At the LDA level, the (100) CaIrNiP2 surface (I-4m2) (7.9 Å film) (remark: doubtful: it includes the strain energy of another functional's geometry) shows an E_surf of 1.27 J/m^2.
According to SCAN+rVV10, the (100) surface of Sb4SeTe5 (Imm2) (6.5 Å film) has a N(E) within ~0.2 eV of EF of 0.397 states/eV per atom.
At the vdW-DF2 level, the (100) Cd5SSe4 surface (I-4) (4.8 Å film) shows an electron affinity (EA) of 4.53 eV.
According to BEEF-vdW, As3Mo4P (Pm) has a N(E) within ~0.4 eV of EF of 0.653 states/eV per atom.
According to TM, the (110) BiSc3Te2 surface (I4/mmm) (8.8 Å film) (remark: doubtful: it includes the strain energy of another functional's geometry) has an E_surf of 0.53 J/m^2.
According to HSE12s, Cl5Cs2MoO (I4mm) has a magnetic moment per atom of 0.11 Bohr magnetons per atom.
According to r2SCAN, Hf5N2Zr2 (C2/m) has a N(E) within ~0.4 eV of EF of 0.805 states/eV per atom.
According to HSE06, the (010) Ir2MgRhY3Zn2 surface (Amm2) (12.3 Å film) has an electron work function of 2.93 eV.
According to PBEsol, Cl substituting for B in AlB2-type ScB2 (P6/mmm) (1 in 16) has a N(E) within ~0.4 eV of EF of 0.240 states/eV per atom.
At the vdW-DF-C09 level, a Pb substitutional on Sb in Sb3Sn (R-3m) (1 in 24) (remark: doubtful: it includes the strain energy of another functional's geometry) shows a substitution energy of 0.28 eV.
At the HSE06 level, the (001) AgBaCrTe3 surface (P2_1/m) (9.5 Å film) shows a largest on-site spin moment of 3.581 Bohr magnetons.
At the PBEsol level, the (100) BaPZn surface (C2/m) (11.4 Å film) shows an electron affinity (EA) of 3.08 eV.
According to PBEsol+DMFT, the (001) surface of Pt2Ni (I41/amd) (5.7 Å film) has a largest screened d-shell local moment in the paramagnetic phase of 0.600 Bohr magnetons, a largest unscreened (instantaneous) d-shell local moment of 1.083 Bohr magnetons and a QP mass enhancement of 1.612.
At the PET-OMat-S (machine-learned potential) level, AgSScSe2Sr (Cmcm) shows a polycrystalline shear modulus in the Voigt-Reuss-Hill approximation of 26.65 GPa, a Young's modulus E in the Hill approximation of 68.14 GPa, a maximum phonon frequency at Γ (simulation cell) of 272.1 cm^-1, an isotropic Poisson ratio (VRH) of 0.278, a longitudinal acoustic velocity (polycrystalline average) of 4.123 km/s and a shear sound speed (polycrystalline) of 2.285 km/s.
According to BEEF-vdW, EuH2 (Pnma) (remark: doubtful: it includes the strain energy of another functional's geometry) has a formation energy per atom of -0.54 eV per atom.
According to LDA, Cu2HfSe3 (P2_1/m) (remark: doubtful) has an orientationally averaged effective hole mass (harmonic average) of 0.609 m_e.
At the rev-vdW-DF2 level, Ga substituting for Sn in PbSnTe2 (Amm2) (1 in 6) shows a substitution energy of 0.58 eV.
At the HSE06 level, a neutral Pd vacancy (site 3 of 4) in YNb2Pd9 (I4/mmm) (24-atom cell, from the pure elements) (remark: doubtful: it includes the strain energy of another functional's geometry) shows a ΔEf of 2.13 eV.
At the r2SCAN+rVV10 level, the (100) surface of Ti3Ga (Pmmn) (4.6 Å film) shows an E_surf of 2.22 J/m^2.
According to PBEsol, the (100) CdO4Zn3 surface (I-42m) (9.4 Å film) has an ionization energy of 6.43 eV.
At the HISS level, the (10-10) AuCa6Sb2 surface (P-62m) (14.2 Å film) shows a theoretical band-gap energy of 0.00 eV.
At the PBEsol level, V12Pt3As (Pmmm) (remark: doubtful: the average over energy may be far from the value at the Fermi level itself, and can even change the other way) shows a N(E) within ~0.4 eV of EF of 1.121 states/eV per atom.
According to HISS, the (11-20) AsBaO6V surface (P312) (7.5 Å film) has a theoretical min. direct gap of 4.005 eV.
According to optB86b-vdW, orthorhombic NiSi (Pnma) has a N(E) within ~0.4 eV of EF of 0.277 states/eV per atom.